Mg2Ga2AlVS6Se2 in Cm | HSE06 (remark: doubtful: it includes the strain energy of another functional's geometry) | mixing energy relative to MgGaAlS3Se and MgGaVS3Se in the Cm structure -0.480 meV/atom